Computed values

## reaction Ru(CH2CHCH2)2(cod)* → Ru(cyclo[CCH2CH2CHCHCH2CH2CH])(CH2CHCH2)2* + H* on Ru(0001), cod: 1,5-cyclooctadiene
RPBE//rev-vdW-DF2 results
remark: it probably has a faster way to split; the reactant is unbound in this method, so this means little
E_a from the adsorbed reactant: 1.20 eV

## elementary step PF3* + * → PF2* + F* on Rh(211)
optB88-vdW//rev-vdW-DF2 results
remark: the same calculation in rev-vdW-DF2 missed its lab check
E_a from the adsorbed reactant: 0.68 eV
E_a,app (from the gas-phase reactant): -1.17 eV

## the reaction CH3CH2OH* → CH3CH2O* + H* on Mo(110) precovered with 5.3 Br per nm², 1.12 nm² cell
r2SCAN+rVV10//rev-vdW-DF2 results
remark: the same calculation in rev-vdW-DF2 missed its lab check on clean surfaces' barriers; the layer rearranges into a higher form than its reference, and a lower one may exist
E_a from the adsorbed reactant: 0.54 eV
reverse activation barrier from the separately adsorbed products: 1.93 eV
TS energy shift, covered minus clean surface, gas-referenced: 0.47 eV

## IrF6(ads) → IrF5(ads) + F(ads) on Ir(111) at a F precoverage of 5.8 nm⁻², 1.03 nm² cell
r2SCAN+rVV10//rev-vdW-DF2 results
remark: the same calculation in rev-vdW-DF2 missed its lab check on clean surfaces' barriers
E_a from the adsorbed reactant: 0.37 eV
E_a,app (from the gas-phase reactant): -2.50 eV
TS energy shift, covered minus clean surface, gas-referenced: 0.26 eV

## BN_ads → B_ads + N_ads step on Si-terminated TiSi2(111) with the C54 structure
r2SCAN+rVV10//rev-vdW-DF2 results
remark: the same calculation in rev-vdW-DF2 missed its lab check; the surface itself rearranges; the barrier may be too low, as DFT didn't follow the whole path
E_a from the adsorbed reactant: 1.44 eV

## the reaction CCCCC* → CCCC* + C* on Al-terminated γ-TiAl(110)
optB88-vdW//rev-vdW-DF2 results
remark: the same calculation in rev-vdW-DF2 missed its lab check; the saddle has no imaginary mode on a rigid slab
E_a from the adsorbed reactant: 1.70 eV

## Al(C2H5)3F* fragmentation step giving Al(C2H5)2F* + C2H5* on a RhAl(110) slab with an Al/Rh mixed termination
RPBE//rev-vdW-DF2 results
remark: a bond is so stretched that an adsorbate may be little more than its pieces
E_a from the adsorbed reactant: 0.04 eV

## cleavage of iodine from surface-bound SiHI3, with SiHI2 and I both staying adsorbed, on CoSi2(111) terminated by silicon
rev-vdW-DF2 results
remark: this method missed its lab check
E_a from the adsorbed reactant: 0.37 eV
E_a,app (from the gas-phase reactant): -0.29 eV